{"formula": "ScHfNb2N4", "sg": "P-3m1", "xc": "r²SCAN", "net moment [μB per atom]": 0.00}
{"formula": "Zr7N8", "sg": "Fm-3m", "xc": "r²SCAN", "net moment [μB per atom]": 0.00}